Simulation summary

| formula | system | theory | remark | relative energy of the upright or heaped isomer with respect to the flat-lying isomer [eV] |
|---|---|---|---|---|
| 5-atom iron nucleus on the surface of monolayer MoSe₂ | unreacted with the surface | PBEsol | the same calculation in r2SCAN+rVV10 missed its lab check; the flat form isn't level | 0.04 |
| Bi cluster of 5 atoms on the hydroxylated α-Al₂O₃(0001) surface, with 15.3 bridging OH per nm² | unreacted with the surface | rev-vdW-DF2 | the same calculation in r2SCAN+rVV10 missed its lab check; the flat form isn't level | -0.77 |
| 2-atom Ru cluster on α-cristobalite SiO₂(101) with 4.9 Cl per 100 Å² | unreacted with the surface | HSE06+D3(BJ)//r2SCAN+rVV10 | the same calculation in r2SCAN+rVV10 missed its lab check; rests on an intact structure that is metastable against reacting with the surface; the flat form may be barely stable, or a saddle; its magnetic state differs between methods | 0.26 |
| cluster of 4 Mg atoms on the clean β-Si₃N₄(0001) surface | unreacted with the surface | PBEsol | the same calculation in r2SCAN+rVV10 missed its lab check; an atom lies within the surface; the surface is metastable, as it has a lower form | 1.65 |
| a 4-atom Fe cluster on bare MgO(100) | unreacted with the surface | r2SCAN+rVV10 | this method missed its lab check; a larger cell may hold a lower, longer shape | 0.01 |
| 3-atom palladium cluster on the bare (110) surface of rutile TiO₂ | unreacted with the surface | rev-vdW-DF2 | the same calculation in r2SCAN+rVV10 missed its lab check; depends on the slab's thickness | 0.31 |
| cluster of 5 tin atoms on an octahedrally coordinated (1T) HfS₂ monolayer | unreacted with the surface | rev-vdW-DF2 | the same calculation in r2SCAN+rVV10 missed its lab check | 0.15 |
| 5-atom Re cluster on the Ag(111) surface | unreacted with the surface | r2SCAN+rVV10 | this method missed its lab check; rests on an intact structure that is metastable against reacting with the surface; the flat form isn't level | -1.21 |
| Ag_3 cluster on the clean RuAl(110) surface | unreacted with the surface | r2SCAN+rVV10 | this method missed its lab check; the program warned about an electronic state; the slab's magnetism may be an artefact | 1.25 |
| 4-atom Zn cluster on the Mo(110) surface | unreacted with the surface | PBEsol | the same calculation in r2SCAN+rVV10 missed its lab check | 1.10 |
| cluster of 6 Pd atoms on the clean (100) surface of distorted cubic TaN | unreacted with the surface | RPBE | the same calculation in r2SCAN+rVV10 missed its lab check; rests on an intact structure that is metastable against reacting with the surface; a soft, vacancy-free slab, unlike the real crystal | 0.62 |